compound  space group  system  theory  remark  mean radial shift ⟨Δr⟩ of the defect's first neighbours (negative if inward) [Å]  largest host-atom relaxation distance [Å]
FeScLa₂O₆  P1̄, No. 2  neutral lanthanum vacancy (V(La)), 30 atoms per supercell  DFT (PBEsol)  not the ground state  0.315  0.660
Al₄GaIn₃N₈  Cm, No. 8  neutral aluminum vacancy (V(Al)) (site 3 of 4), 32 atoms per supercell  DFT (r2SCAN)  -  0.246  0.321